1. amorphous Al0.9Be0.1O0.88N0.38 on GaN: r²SCAN with hybrid band edges (remark: a learned potential made the glass) valence band discontinuity (barrier for holes) 0.438 eV
2. I-42d ZnSnP2(110)/I-42d ZnGeAs2(110) heterostructure: r²SCAN+rVV10 with HSE06 band edges (remark: not checked against measurements) valence band lineup (ZnSnP2 measured from ZnGeAs2) -0.45 eV, conduction band lineup (ZnSnP2 measured from ZnGeAs2) 0.24 eV
3. film of Cmce Ba2PdF6(111) on Cmcm BaPdS2(010): r²SCAN+rVV10 work of separation 0.84 J/m2, shortest interatomic distance across the interface 2.49 Å, interfacial dipole energy -1.16 eV
4. film of P2_1/c SrBiO3(010) on Pnma SrZrO3(001): r²SCAN+rVV10 work of separation 2.33 J/m2, shortest interatomic distance across the interface 2.07 Å, interfacial dipole energy 0.22 eV
5. Rh(001)/Li3PO4(010): r²SCAN+rVV10 metal–substrate distance 2.31 Å
6. P6/mmm Li3N(11-20) on Imma Zn2SnO4(001) [spinel (100)]: r²SCAN+rVV10 work of separation 2.12 J/m2, shortest interatomic distance across the interface 1.83 Å, interfacial dipole energy -1.79 eV
7. P-3m1 Ag2F(01-11) on Cc Cu2SiS3(010): r²SCAN+rVV10 (remark: this method failed a lab check: work of separation) work of separation 1.07 J/m2
8. Ru/Ga2AsP(001) Schottky junction: r²SCAN specific interface energy γi 1.33 J/m2
9. crystalline RuTi/amorphous ZrO2 interface, with 2 interfacial O atoms per nm²: r²SCAN (remark: a learned potential made the glass; this method failed its lab check) effective work function 3.731 eV
10. Ir(111)/Si2N2O(110): r²SCAN+rVV10 metal–substrate distance 2.01 Å
11. film of I4_1/amd Sn(110) on Pnma GeSe(100): r²SCAN+rVV10 shortest interatomic distance across the interface 3.05 Å, interfacial dipole energy 0.05 eV
12. film of Pnma LaLuO3(100) on Pm-3m NiAl(110): r²SCAN+rVV10 (remark: this method missed its lab check) out-of-plane static dielectric constant of the film material (bulk value) 25.0, bulk-crystal electronic permittivity of the film material in the film's out-of-plane direction 4.44
13. film of I4/mmm MoSi2(001) on Pnma SrSnO3(001): r²SCAN+rVV10 shortest interatomic distance across the interface 1.61 Å, interfacial dipole energy 0.55 eV
14. film of P6/mmm YSi2(10-11) on Im-3m Mo(110): r²SCAN+rVV10 work of separation 3.63 J/m2, shortest interatomic distance across the interface 2.47 Å, ΔΦ (YSi2 relative to Mo) -0.47 eV
15. PtAl2/InP(100) Schottky junction: r²SCAN with HSE06 band edges (remark: this method failed its lab check) electron barrier height 0.55 eV, hole barrier height 0.78 eV
16. Bi3Ir/amorphous SiO2 interface: r²SCAN with HSE06 band edges (remark: a learned potential made the glass; doubtful) hole barrier height 5.309 eV